Computed values

According to DFT-PBE, NaLaVO4 (space group I4mm) (remark: doubtful) has an avg. 1NN shell distance (La site) of 2.344 angstrom.